a stack of WSe2, MoSe2 and WSe2 (bottom to top) in AbA BcB CbC stacking, sites lettered from the bottom, anions in capitals, strained to a common lattice by r2SCAN+rVV10 (remark: not checked against measurements) → layer 2 character of the conduction-band minimum (bottom layer = 1) 100 %, layer 3 character of the conduction-band minimum (bottom layer = 1) 0.00 %
stack of MoS2, WS2 and WS2 (bottom to top) in AbA BaB CbC stacking, stacking order: bottom → top, anions: uppercase, in-plane lattices: strained to match by r2SCAN+rVV10 (remark: not checked against measurements) → layer 2 character of the conduction-band minimum (bottom layer = 1) 0.00 %, layer 3 character of the conduction-band minimum (bottom layer = 1) 0.00 %